DFT results

| Crystal | Symmetry | System | Theory | Remark | a_iso(¹⁷O) [MHz] | A_dip(¹⁷O) (A∥ = A_iso + 2A_dip) [MHz] | e²qQ/h for ¹⁷O [MHz] | Local spin population from Voronoi analysis [electrons] |
|---|---|---|---|---|---|---|---|---|
| o-HfO₂ | Pca2₁ | interstitial H atom, charge 0, spin 1/2, about C1 symmetry, nucleus: O with 1 H at 1.05 Å and 3 Hf at 2.12 to 2.32 Å, 1.05 Å from the atom with the most spin | DD-PBE0 on HSE06 geometries | this charge is never the stable one; the electron may be partly the host's own | -112 | -17.1 | -5.30 | 0.106 |
| alpha-quartz SiO₂ | - | complex of As incorporated on the Si sublattice and P incorporated on the Si sublattice, charge -1, spin 1/2, about C1 symmetry, nucleus: O with 2 Si at 1.61 to 1.64 Å, 3.19 Å from the atom with the most spin | PBEsol on HSE06 geometries | this charge is never the stable one | -11.0 | -3.62 | -5.15 | 0.040 |